DFT results

Compound, Symmetry, Case, Functional, Remark, Specific surface energy [J m-2]
Ir2InScSr3Ba3O12, R32, (21-31) face, r²SCAN, may be polar, 1.15
W4Ti3Zr3Te3Se13S4, P3, (0001) face, r²SCAN, -, 0.03
C14 Be2Mo, P63/mmc, (10-11) face, r²SCAN, -, 3.35
Al4RhSr, Cmcm, (021) face, r²SCAN, -, 1.07
TiGa3, Pm-3m, (111) surface, r²SCAN, -, 0.42
ScInAl2O6, P21/m, (121) surface, r²SCAN, -, 1.58
La3YSi4O14, P1, (001) surface, r²SCAN, -, 0.88
SrCu2Al2, I4/mmm, (112) surface, r²SCAN, -, 0.97
IrRuY2, Pmma, (111) face, r²SCAN, -, 1.34
Al2GaRh, P63/mmc, (10-11) face, r²SCAN, -, 1.18
GaPdY2, P21/m, (012) face, r²SCAN, perhaps lowered by a distortion, 1.04
Al4GaTi2Ge, C2/m, (31-2) face, r²SCAN, -, 1.44
La2ReO5, I4/m, (101) surface, r2SCAN+rVV10, -, 1.16
IrMgB, P6222, (20-21) face, r²SCAN, -, 1.71
HgSbP, P3m1, (01-13) surface, r2SCAN+rVV10, perhaps lowered by a distortion, 0.40
WTi4Ge5Sb5, Fmmm, (100) face, r²SCAN, -, 0.74
Bi2CuNd, P4/nmm, (001) face, r2SCAN+rVV10, perhaps lowered by a distortion, 0.86
BeAg2SiTe4, I-4, (101) face, r²SCAN, -, 0.32
MgCuGa2, Cmcm, (041) surface, r²SCAN, -, 0.98
TaInBi2O7, Imma, (112) face, r²SCAN, perhaps lowered by a distortion, 0.76
AuCs2, P63/mmc, (10-11) face, r2SCAN+rVV10, perhaps lowered by a distortion, 0.06
Mn5Si3, P63/mcm, (10-10) surface, r²SCAN, -, 2.07
WV, Pm-3m, (211) face, r²SCAN, -, 3.43
rhombohedral KNbO3, R3m, (10-10) surface, r²SCAN, -, 0.91